First-principles data

Crystal & Symmetry & Method & Remark & Net magnetic moment [μB per atom] \\
\hline
Na7Pr16InAlRu7O48 & P-1 & r²SCAN & 4f moments left out; the magnetic order is undecided & 0.04 \\
Y4Bi3S (yttrium bismuth sulfide) & R-3m & r²SCAN+rVV10 & - & 0.00 \\
Hf5AuB8Bi & P3m1 & r²SCAN & - & 0.00 \\
Al4GaSc5ZnO16 & P2/m & r²SCAN & - & 0.00 \\
AuThN (gold thorium nitride) & P4/nmm & r²SCAN & - & 0.00 \\
Ag3F5 (silver fluoride) & C2/m & r²SCAN & the magnetic order is undecided & 0.12 \\
Be2GaPN4 & Pnma & r²SCAN & - & 0.00 \\
Ba4OSe3 & Pmmn & HSE06 & - & 0.00 \\